First-principles data

- C₅H₇N₃O₃ (space group P2₁/c, monoclinic): r2SCAN+D3(BJ) (remark: without LO-TO splitting) highest Γ-point phonon frequency 3234 1/cm
- BaCu₂GeS₄ (space group I222, orthorhombic): PBEsol (remark: without LO-TO splitting) highest Γ-point phonon frequency 376 1/cm
- SrRh₂O₆ (space group P3̄1m, trigonal): PBEsol (remark: without LO-TO splitting) highest Γ-point phonon frequency 615 1/cm
- SbS2H (space group R3m): rVV10 (remark: without LO-TO splitting) highest Γ-point phonon frequency 564 1/cm
- YAu₂Al₂ (space group I4/mmm, tetragonal): PET-MAD-S 1.6 (machine-learned potential) (remark: without LO-TO splitting) highest Γ-point phonon frequency 313 1/cm
- MoIrRu₃Ni₃ (space group P4̄m2, tetragonal): MACE-MPA-0 (machine-learned potential) (remark: without LO-TO splitting) highest Γ-point phonon frequency 198 1/cm
- LaGdBiO₂ (space group P4/mmm, tetragonal): MACE-MPA-0 (machine-learned potential) (remark: without LO-TO splitting) highest Γ-point phonon frequency 458 1/cm
- C₁₀H₁₄FeN₄O₁₂ (space group P1̄, triclinic): rVV10 (remark: without LO-TO splitting) highest Γ-point phonon frequency 3498 1/cm
- Zr5Tl (space group Amm2): PET-OMat-S (machine-learned potential) (remark: without LO-TO splitting) highest Γ-point phonon frequency 169 1/cm
- AlGaTe₃ (space group Pmm2, orthorhombic): PET-OMAD-S (machine-learned potential) (remark: without LO-TO splitting) highest Γ-point phonon frequency 357 1/cm
- CdBe2S2Se (space group R3m): PBEsol (remark: without LO-TO splitting) highest Γ-point phonon frequency 599 1/cm
- Cu₃TlS₆ (space group Cmmm, orthorhombic): MACE-MPA-0 (machine-learned potential) (remark: without LO-TO splitting) highest Γ-point phonon frequency 402 1/cm